DFT results

We ran rev-vdW-DF2 on 3R-tantalum disulfide (R3m, no. 160) (-1% (0001) biaxial strain) and found that its electronic DOS in a window of about ±0.2 eV centered on the Fermi energy is 0.760 states/eV per atom, its mean Fermi speed is 2.669 10⁵ m/s, its energy difference ΔE with respect to the unstrained lattice is 3.339 meV per atom and its mean in-plane stress σ_∥ (positive = tensile) is -2.724 GPa. When Sr2Mg2SiGe (Pmc21) is calculated with MACE-MPA-0 (machine-learned potential), the bulk modulus B_0 is 42 GPa. We ran DFT (r2SCAN) on Ti6Nb3FeRu2 (Cmmm, no. 65) (under uniaxial strain of -4.5% in the [100] direction, other dimensions fixed) and found that its mean distance to the closest neighbouring atom is 2.606 Å, its shortest Ru–neighbor distance in the first coordination shell is 2.549 Å and its maximum first-shell bond length around ruthenium is 2.660 Å. When Ca2BiTlS5 (Cmc21, no. 36) (under an applied pressure of 6 GPa) is calculated with PET-OMat-S (machine-learned potential), the volume per atom is 22 A^3/atom.